| formula | symmetry | theory | result |
|---|---|---|---|
| (010)-oriented Zn₃MoN₄ surface | Pmn2₁ | DFT (r2SCAN) | E_surf 1.0 J m⁻² |
| Ca₂LaSnN | P4/mmm | DFT (r2SCAN) | density ρ 4.77 g/cm³; decomposition energy (negative if stable) -84 meV atom⁻¹; cohesive energy per atom 4.38 eV atom⁻¹; D(EF) 0.03 per eV per atom |